GaAs, H interstitial defect neighboring a vacancy on the As sublattice, charge -1, spin 1/2, about C1 symmetry, nucleus: As with 4 Ga at 2.44 to 2.48 Å, 2.48 Å from the atom with the most spin
functional: r2SCAN on HSE06 geometries
remark: this charge is never the stable one
⁷⁵As NQCC: 20.8 MHz
∫(ρ↑ − ρ↓) dV over the atom's Voronoi cell: 0.057 electrons